At the r2SCAN-D4//ωB97X-D3(BJ) level, the gas-phase ion-pair formation e⁻ + Si(vinyl) → Si⁻ + C2H3⁺ + e⁻ (remark: not checked against measurements) shows a thermodynamic energy threshold E_thr at 0 K of 10.60 eV.

According to ωB97M-V//ωB97X-D3(BJ), the gas-phase dissociative electron attachment e⁻ + As(OMe)3 → As(OMe)2⁻ + OCH3 (remark: not checked against measurements) has a thermodynamic energy threshold E_thr at 0 K of 2.31 eV.

According to CCSD(T)//ωB97X-D3(BJ), HfCl⁻ formation by electron attachment to gas-phase HfClBr with loss of a neutral bromine atom (remark: not checked against measurements) has a thermodynamic energy threshold E_thr at 0 K of 4.08 eV.

At the ωB97M-V//ωB97X-D3(BJ) level, the gas-phase dissociative electron attachment e⁻ + PHMe → PMe⁻ + H (remark: not checked against measurements) shows a thermodynamic energy threshold E_thr at 0 K of 2.60 eV.

At the ωB97M-V//ωB97X-D3(BJ) level, the gas-phase dissociative electron attachment e⁻ + Sc(NH2)3 → Sc(NH2)2⁻ + NH2 (remark: not checked against measurements) shows a thermodynamic energy threshold E_thr at 0 K of 3.76 eV.

According to r2SCAN-D4//ωB97X-D3(BJ), the gas-phase dissociative ionization e⁻ + ZrCl(NH2)2 → Zr(NH2)2 + Cl⁺ + 2 e⁻ (remark: not checked against measurements; a ground state's spin is unsure) has a thermodynamic energy threshold E_thr at 0 K of 18.58 eV.

According to ωB97M-V//ωB97X-D3(BJ), dissociative attachment (e + VS → V + S⁻, gas phase) (remark: not checked against measurements; a ground state's spin is unsure) has a thermodynamic energy threshold E_thr at 0 K of 1.98 eV.

According to PBE0-D3(BJ)//ωB97X-D3(BJ), the gas-phase ion-pair formation e⁻ + GaMe3(OH2) → GaMe2(OH2)⁺ + CH3⁻ + e⁻ (remark: not checked against measurements) has a thermodynamic energy threshold E_thr at 0 K of 8.34 eV.